Calculated properties

RPBE//rev-vdW-DF2 predicts that the reaction (CH3)3CNH2* → CH3C(CH2)(CH3)NH2* + H* on Ir(111) has an activation barrier from the adsorbed reactant of 0.90 eV and an energy of the transition state relative to the gas-phase reactant of 0.47 eV.